{"compound": "SrAsH", "space_group": "P21/m", "system": "(010) in-plane biaxial strain of +1.6%, no out-of-plane cell relaxation", "method": "rVV10+SOC", "strain energy per atom [meV per atom]": 2.838, "average in-plane normal stress (+ tensile, − compressive) [GPa]": 1.211}